[r2SCAN] LiCaCoF6 (P-31c), element: Li: energy above rivals once emptied of Li = 26 meV per atom
[r2SCAN+U] LiCoVF7 (P-1), element: Li: energy above rivals once emptied of Li = 63 meV per atom